We ran DFT (PBEsol) on TaMoIr₃Co₃ (Amm2, no. 38) ((010) biaxial strain, ε = +0.75%) and found that its longest distance from Co to its first shell of neighbours is 2.835 Å and its strain normal to the (010) plane is -0.517 %.
We ran PBEsol+D3(BJ) on silver iodide (Fm3̄m, no. 225) and found that its Poisson's ratio (Hill average) is 0.366, its longitudinal speed of sound in a polycrystal is 3.191 km/s, its transverse speed of sound in a polycrystal is 1.466 km/s and its elastic Debye temperature is 167.0 K. Experiment gives AgI (phase not stated) a longitudinal speed of sound of 2.29 km/s (298 K) and a transverse speed of sound of 0.88 km/s (298 K). Experiment gives AgI (wurtzite, P63mc) a Poisson's ratio of 0.413 (298 K, Hill average of measured single-crystal constants, ultrasonic pulse). Experiment gives AgI (zinc-blende, F-43m) a Debye temperature of 130 K (approximate rounded value, literature scatter up to 20%).